At the MS-PBEl level, Ga3NP2 [Imm2, orthorhombic] (biaxially strained by +0.8% in the (001) plane) shows a V/N of 17 Å3/atom.